At the linear response in PBEsol level, Li₂AgSi in F-43m shows an electron-phonon coupling strength of 0.34.